Calculated properties

We ran r2SCAN on NaLiSiH6 [P-31c, No. 163] and found that its total magnetic moment per atom is 0.00 μB per atom.

We ran r2SCAN on V4Ir4Be2Ge3 [R3m, No. 160] (no spin) and found that its V/N is 14.7 A^3/atom.

When PdTiF6 [Fm-3m] is calculated with r2SCAN, the V/N is 16.3 A^3/atom.

We ran DD-r²SCANH with spin-orbit coupling on YTh2SiN5 [P4/ncc, No. 130] and found that its smallest vertical gap relative to the band gap E_g, both from DD-r2SCANH is 0.00 eV.